Calculated properties

MnIrPd$_6$ (space group #225) by r2SCAN => interband imaginary permittivity ε″ at 0.5 eV 158, interband imaginary permittivity ε″ at 0.75 eV 61, interband imaginary permittivity ε″ at 1 eV 35, interband imaginary permittivity ε″ at 1.25 eV 27, interband imaginary permittivity ε″ at 1.5 eV 20, interband imaginary permittivity ε″ at 2 eV 15
Ca$_3$CuAl$_3$Sn$_2$ (space group #189) by r2SCAN => interband imaginary permittivity ε″ at 0.5 eV 9.5, interband imaginary permittivity ε″ at 0.75 eV 22, interband imaginary permittivity ε″ at 1 eV 60, interband imaginary permittivity ε″ at 1.25 eV 39, interband imaginary permittivity ε″ at 1.5 eV 25, interband imaginary permittivity ε″ at 2 eV 24
Zr4AuZnC2 (space group P-6m2) by r2SCAN => interband imaginary permittivity ε″ at 3 eV 15, interband imaginary permittivity ε″ at 5 eV 7.6
YAuGa (space group #62) by r2SCAN => interband imaginary permittivity ε″ at 0.5 eV 21, interband imaginary permittivity ε″ at 0.75 eV 28, interband imaginary permittivity ε″ at 1 eV 30, interband imaginary permittivity ε″ at 1.25 eV 25, interband imaginary permittivity ε″ at 1.5 eV 24, interband imaginary permittivity ε″ at 2 eV 15